Calculated properties

MnFe14Ge (Cmmm, no. 65) / r²SCAN / net spin moment 2.46 μB/atom
RePt2 (P-3m1), (01-12) surface / r2SCAN+rVV10 / γ_surf 2.54 J/m²
KNaBaBi3ReO13 (P-3, no. 147) / vdW-DF-cx / net spin moment 0.00 μB/atom
BiIF2 (P-3m1, no. 164) / r2SCAN+rVV10 / formation energy per atom -1.82 eV atom⁻¹
LiFeSb2O7 (C2221, no. 20) / r2SCAN+U / volume 10.4 A^3/atom
BaLaPd4GeSi3 (P4/nmm, no. 129), (001) slab, another termination / PBEsol / γ_surf 0.87 J/m²
Tl3ScIn2Se6 (C2/m, no. 12) / r2SCAN+rVV10 / volume 26.5 A^3/atom
GeSi7C8 (P3m1, no. 156) / r2SCAN+rVV10 / bulk modulus B 225 GPa